Ag2TiO3 (silver titanate) (space group C2/c, #15), (31-1) facet, top layer a half layer of O, then a half layer of O and Ag, from the bulk band edges by HSE06 => electron affinity 4.28 eV
InCrO3 (space group Pnma), neutral Cr vacancy, Cr-rich by r²SCAN+U => change in net magnetisation 4 μB
AlBaCuSr (space group R3m, #160) by r²SCAN+rVV10 => exfoliation energy 33.5 meV/Å², E_exfoliation 141 meV/atom, Fermi-level DOS of the isolated layer 0.31 per eV per atom, vacuum level difference between the two sides of the monolayer 0.04 eV, vertical distance between the top and bottom atoms of a layer 4.07 angstrom
LiSe2Tb (space group R-3m, #166), magnesium substitutional on terbium by r²SCAN with HSE06 band edges (remark: 4f levels left out) => E(1+/0) - E_VBM 0.07 eV, E_CBM - E(1+/0) 2.24 eV, E(0/1-) - E_VBM 0.16 eV, E_CBM - E(0/1-) 2.15 eV
Se8Sn3Te (space group R-3m, #166), hydrogen interstitial by r²SCAN+rVV10 with HSE06 band edges => E(1+/0) - E_VBM 0.29 eV, E_CBM - E(1+/0) 0.01 eV
ordered BeGe0.5Si0.5P2 (space group I-4, #82), antimony substitutional on germanium by r²SCAN with HSE06 band edges => E(1+/0) - E_VBM 1.51 eV, E_CBM - E(1+/0) 0.07 eV
C49-titanium disilicide, single selenium impurity atom by r²SCAN (remark: it replaces Si) => solution energy E_sol at solute saturation 2.41 eV, ΔV on adding the solute 6.5 Å³ per solute atom
cubic magnesium peroxide, hydrogen interstitial by r²SCAN with HSE06 band edges (remark: further charges may be stable) => PL FWHM (300 K, electron capture, initial charge 0) 0.71 eV
In3La3Ni2 (space group C2/m, #12), (001) facet, top layer In, then La by r²SCAN => workfunction 3.32 eV
La5Li5N12Si4 (space group P-4b2, #117), carbon substitutional on nitrogen, 4g (0.21, 0.71, 0) by DD-RSH-CAM => E(1+/0) - E_VBM 1.23 eV, E_CBM - E(1+/0) 2.77 eV, E(0/1-) - E_VBM 1.76 eV, E_CBM - E(0/1-) 2.24 eV
C2Nb4PSn (space group P-6m2, #187), (10-10) facet, top layer Sn (out of Nb2Sn), then 2 Nb (out of Nb2P) and 2 C and, on the other side, top layer P (out of Nb2P), then 2 Nb (out of Nb2Sn) and 2 C by r²SCAN => average surface energy 1.85 J/m², isotropic part of the mean tensile surface stress 2.5 N/m
S2Sb2Se (space group Pnma, #62), (010) facet, top layer S2Sb2Se, then S2Sb2Se, from the bulk band edges by HSE06 => IP 4.67 eV